Computed values

When keatite (SiO2) in No. 96 is calculated with r2SCAN meta-GGA (remark: doubtful), the orientationally averaged effective hole mass (harmonic average) is 3.155 m0.
We ran GGA-PBEsol on chalcopyrite CuGaS2 in I-42d and found that its orientationally averaged effective hole mass (harmonic average) is 0.346 m0. In the lab, it shows a hole mass of 0.69 m_e (chalcopyrite).
When KSnSb in No. 186 is calculated with rSCAN, the orientationally averaged effective hole mass (harmonic average) is 0.285 m0.
We ran r2SCAN meta-GGA on HfZr3S8 in P-4m2 and found that its orientationally averaged effective hole mass (harmonic average) is 0.430 m0.
We ran r2SCAN meta-GGA on SrMg2Te3 in P-3m1 and found that its orientationally averaged effective hole mass (harmonic average) is 0.339 m0.
We ran r²SCAN+rVV10 on GeSbF5 in P1 (remark: doubtful) and found that its orientationally averaged effective hole mass (harmonic average) is 4.938 m0.
We ran AM05 on NaCuBi2O2Se2 in No. 115 (remark: doubtful) and found that its orientationally averaged effective hole mass (harmonic average) is 0.962 m0.
When C8H18N2Se4 in No. 12 is calculated with HSE06+D3(BJ) (remark: doubtful), the orientationally averaged effective hole mass (harmonic average) is 2.306 m0.
We ran r2SCAN meta-GGA on high-pressure clinoenstatite (MgSiO3) (+5.4% [001]/[010] shear strain) (remark: doubtful) and found that its orientationally averaged effective hole mass (harmonic average) is 2.648 m0.
When TlPbI2Br in No. 47 (under 1 GPa) is calculated with r2SCAN meta-GGA, the orientationally averaged effective hole mass (harmonic average) is 0.331 m0.
When C6Cl2N2S4 in No. 14 (under 6 GPa) is calculated with DFT-LDA (remark: doubtful: the gap is so narrow that the bands may be inverted), the orientationally averaged effective hole mass (harmonic average) is 1.093 m0.
When InGa6N7 in No. 160 is calculated with r2SCAN meta-GGA, the orientationally averaged effective hole mass (harmonic average) is 0.584 m0.
We ran GGA-PBEsol on YTaO4 in No. 36 (remark: doubtful) and found that its orientationally averaged effective hole mass (harmonic average) is 2.098 m0.
When Rb3VSeTe3 in No. 160 (keeping the Rb3NbSeTe3 lattice) is calculated with TASK, the orientationally averaged effective hole mass (harmonic average) is 1.017 m0.
When AgCd2GaS4 in Pmn21 (-4.5% biaxial strain in the (001) plane, other dimensions held) is calculated with GGA-PBEsol, the orientationally averaged effective hole mass (harmonic average) is 0.384 m0, the E(ε) − E(0) is 47.36 meV atom⁻¹ and the direction-averaged in-plane stress σip (positive for tension) is -7.736 GPa.
When Sr4N2HBr in No. 166 is calculated with GGA-PBEsol (remark: doubtful), the orientationally averaged effective hole mass (harmonic average) is 2.747 m0.